Calculated properties

K₃Cd₂SbO₆ (space group C2/m)
functional: PBEsol, with the gap widened to HSE06's
ion-clamped dielectric constant (Eg increased to the HSE06 value): 3.4
static relative permittivity εr with the bandgap opened to match HSE06: 10.8

chalcopyrite BeSiAs2 (space group I-42d)
functional: PBEsol, with the gap widened to HSE06's
ion-clamped dielectric constant (Eg increased to the HSE06 value): 9.5
static relative permittivity εr with the bandgap opened to match HSE06: 10.5

Zn4O3Se (space group I-42m)
functional: PBEsol, with the gap widened to HSE06's
ion-clamped dielectric constant (Eg increased to the HSE06 value): 5.2
static relative permittivity εr with the bandgap opened to match HSE06: 11.0

NaCl-type SrO
functional: PBEsol, with the gap widened to HSE06's
ion-clamped dielectric constant (Eg increased to the HSE06 value): 3.4
static relative permittivity εr with the bandgap opened to match HSE06: 20.9

ordered Mg₀.₅Zn₀.₅S (space group P-4m2)
functional: PBEsol, with the gap widened to HSE06's
ion-clamped dielectric constant (Eg increased to the HSE06 value): 4.4
static relative permittivity εr with the bandgap opened to match HSE06: 7.4

chalcopyrite MgSnP₂, carriers: holes
functional: PBEsol, with the gap widened to HSE06's
ion-clamped dielectric constant (Eg increased to the HSE06 value): 7.9
static relative permittivity εr with the bandgap opened to match HSE06: 10.4

Cu2MgSiTe4 (space group I-42m)
functional: PBEsol, with the gap widened to HSE06's
ion-clamped dielectric constant (Eg increased to the HSE06 value): 8.6
static relative permittivity εr with the bandgap opened to match HSE06: 10.2

SnP₂Se₆ (space group R3)
functional: PBEsol, with the gap widened to HSE06's
ion-clamped dielectric constant (Eg increased to the HSE06 value): 8.4
static relative permittivity εr with the bandgap opened to match HSE06: 12.7